First-principles data

r2SCAN+rVV10 gives Hf2Zr2P in No. 164 a volume of 21.3 Å³ per atom.
r2SCAN meta-GGA predicts that Sc6Sn2O in P-3m1 has a density of states within about 0.2 eV of the Fermi level of 1.143 states/eV per atom.
HSE06 hybrid DFT gives TlAgSe in No. 129 a calculated band gap of 1.03 eV.
r2SCAN meta-GGA gives La2Ti4CoIr3 in No. 38 a formation energy of -0.69 eV per atom.
PET-OMAD-S+D3(BJ) (machine-learned potential) predicts that MgCdHg2Se4 in No. 121 (-1.6% axial strain in the [100] direction) (remark: without LO-TO splitting) has a highest zone-center phonon of 291 cm⁻¹.
PBE0 gives Ga3AlP4 in No. 160 a volume of 20.4 Å³ per atom.
DFT (PBEsol) predicts that ErMnNi4 in No. 216 has a volume of 13.1 Å³ per atom.
PET-MAD-S 1.6 (machine-learned potential) gives V2H (divanadium hydride) in No. 141 a volume of 9.5 Å³ per atom.
DFT (PBEsol) gives Si5C in No. 44 (under 1.5 GPa pressure) a calculated band gap of 0.00 eV.
r2SCAN meta-GGA predicts that TiIr5P in No. 123 has a formation energy of -0.64 eV per atom.
GW (G0W0 from HSE06) predicts that ZnCd3SSe2Te in No. 8 has a calculated band gap of 1.72 eV.
r2SCAN+D3(BJ)-ATM gives Zr2TaC3 in No. 71 a volume of 12.2 Å³ per atom.
r2SCAN meta-GGA gives In6N3PAs2 in P31m (at 4 GPa) a change in volume of -4.311 %.
AM05 gives TiRuCN in No. 25 a calculated band gap of 0.00 eV.
r2SCAN+D4 gives Na2Li2CaP2 in No. 166 a mean electronic relative permittivity of 6.516 and a long-wavelength refractive index (mean over directions) of 2.553.
HSE06 hybrid DFT gives Ba2H3Cl in P-3m1 a calculated smallest direct gap of 3.492 eV.